First-principles data

PBEsol+D3 predicts that a Bi_Te center in beryllium telluride (space group P42/mnm, no. 136) (substitution level 1/16) (remark: doubtful: it includes the strain energy of another functional's geometry) has a substitution energy of 2.19 eV.
r2SCAN+rVV10 gives a sheet of platinum disulphide (space group Pbca, no. 61) (4-layer) a mean NN distance of 2.182 angstrom, an out-of-plane distance between the outermost atoms of 13.31 angstrom and a mean interlayer distance of 4.007 angstrom.
MACE-MPA-0 (machine-learned potential) gives a neutral V_Mg center in Mg2Pt3Pd8 (space group P-1, no. 2) (26-atom supercell, elemental reference states) a formation energy of 3.26 eV.
r²SCAN gives ZrPd14Bi (space group P4/mmm, no. 123) a density of states within about 0.4 eV of the Fermi energy of 0.938 states/eV per atom.
r²SCAN predicts that a neutral Te_As center (site 1 of 2) in Sc6Sb2As3Te (space group C2/m, no. 12) (36-atom supercell, elemental reference states) has a formation energy of 0.73 eV.
HSE gives a sheet of AsP5 (remark: doubtful) an electron affinity of 3.89 eV.
r²SCAN gives Co substituting for Al in Nb4AlC3 (space group P63/mmc) (25% Co) a density of states within about 0.4 eV of the Fermi energy of 0.372 states/eV per atom, a spin polarization near E_F of -5.31 %, a cell spin magnetic moment of 1.324 Bohr magnetons and a highest spin moment of any atom of 1.600 Bohr magnetons.
GGA-PBEsol predicts that the (10-10) surface plane of Sr2CaAg6 (space group P6/mmm, no. 191) (21.2-Å-thick slab) has a workfunction of 3.40 eV.
r2SCAN+SOC predicts that Zr6B2CS3 (space group C2/m, no. 12) (remark: doubtful: it includes the strain energy of another functional's geometry) has a formation energy from the elements of -1.42 eV atom⁻¹.
MS-B86bl predicts that the (100) surface plane of LaAuAgGe2 (space group I-4m2, no. 119) (4.4-Å-thick slab) (remark: doubtful: it includes the strain energy of another functional's geometry) has a surface formation energy of 0.99 J/m^2.
r2SCAN+D4 gives the (100) surface plane of aluminum orthoarsenate (space group P21, no. 4) (13.3-Å-thick slab) (remark: doubtful: a missing or small moment may come from starting with too little spin, or none) a surface formation energy of 2.23 J/m^2.
SOGGA predicts that a Ge_As center in YFe4As2 (space group P42/mnm, no. 136) (substitution level 1/8) has a density of states within about 0.4 eV of the Fermi energy of 0.964 states/eV per atom, a spin polarization near E_F of -37.54 % and a highest spin moment of any atom of 2.311 Bohr magnetons.
r2SCAN+rVV10 predicts that the (100) surface plane of orthorhombic yttrium nickelate perovskite (8.2-Å-thick slab) has a workfunction of 5.75 eV.
r²SCAN gives a Zr_Sr center in Sr2Pd6Ge3 (space group P31m, no. 157) (substitution level 1/6) a density of states within about 0.4 eV of the Fermi energy of 0.492 states/eV per atom.
PBEsol+DMFT gives a neutral Ni vacancy (site 1 of 3) in Ba6Ni5O15 (space group R32) (26-atom cell) a max. long-lived d moment (PM state) of 0.046 Bohr magnetons and a largest equal-time local magnetic moment of any d shell of 1.148 Bohr magnetons.
GGA-PBEsol gives Ag substituting for Pd (site 2 of 3) in La2ScPd4Sb3 (space group P-4m2) (12.5% Ag) a density of states within about 0.4 eV of the Fermi energy of 0.497 states/eV per atom.
MACE-MPA-0 (machine-learned potential) gives the (11-20) surface plane of BaPdNiGa (space group R3m, no. 160) (6.4-Å-thick slab) a surface formation energy of 0.77 J/m^2.
LDA predicts that a (110) film of Ba2Pt3 (slab thickness of about 7 Å) has a density of states within about 0.2 eV of the Fermi energy of 0.492 states/eV per atom.
r²SCAN predicts that a Zn_Ga center in La2InGa (space group P4/mmm, no. 123) (substitution level 1/8) has a density of states within about 0.4 eV of the Fermi energy of 0.610 states/eV per atom.
AM05 predicts that a S_As center in In3AlN3As (space group P3m1, no. 156) (substitution level 1/4) (remark: doubtful: it includes the strain energy of another functional's geometry) has a substitution energy of -1.56 eV.
HSE predicts that a neutral V_Ca center in Ca2AsI (space group R-3m, no. 166) (28-atom host supercell) has a theoretical largest E_g near the Fermi energy of 1.474 eV, a theoretical electronic gap between occupied and empty levels of 0.767 eV, a cell spin magnetic moment of 2 Bohr magnetons and a highest spin moment of any atom of 0.390 Bohr magnetons.
LDA predicts that Cs4F3Br (space group Pmmm, no. 47) has a formation energy from the elements of -2.76 eV atom⁻¹.
r2SCAN+D3(BJ) gives Sc5ZrIn4 (space group P4/mmm) a density of states within about 0.4 eV of the Fermi energy of 0.774 states/eV per atom.
MACE-MPA-0 (machine-learned potential) gives ScIn2N3 (space group P-3m1) a formation energy from the elements of -0.47 eV atom⁻¹.
PBEsol+DMFT gives W2V2S5Te3 (space group P3m1, no. 156) a max. long-lived d moment (PM state) of 0.667 Bohr magnetons and a largest equal-time local magnetic moment of any d shell of 1.937 Bohr magnetons.
r2SCAN+D3(BJ) predicts that a Cl_Se center in CdInAlSe4 (space group I-4, no. 82) (substitution level 1/20) (remark: doubtful: it includes the strain energy of another functional's geometry) has a substitution energy of 0.37 eV.
HSE predicts that a Ni_Cu center in copper indium ditelluride (space group I-42d, no. 122) (substitution level 1/10) has a substitution energy of 0.01 eV.
r2SCAN+SOC predicts that a neutral V_Sn center in ZrCu2Sn (space group P63/mmc, no. 194) (32-atom host supercell) has a density of states within about 0.4 eV of the Fermi energy of 0.270 states/eV per atom.
GAM gives a Cd_Au center in Au3TaSe4 (space group P-43m, no. 215) (substitution level 1/12) a theoretical electronic gap between occupied and empty levels of 0.000 eV.
HSEsol gives the (10-10) surface plane of Rb2NaAs (space group P63/mmc, no. 194) (9.3-Å-thick slab) a theoretical direct band gap of 0.331 eV.
GGA-PBEsol predicts that a (110) film of MnAl4 (about 9 Å thick ({210} on the underlying cubic axes), with Ga for the outermost Al) has a mean NN distance of 2.631 angstrom, an out-of-plane distance between the outermost atoms of 7.789 angstrom and a nearest-neighbor distance between a substituted site and the rest of the film of 2.658 angstrom.
PBEsol+DMFT gives BaNiZnGe2 (space group F222, no. 22) a theoretical E_gap of 0.00 eV.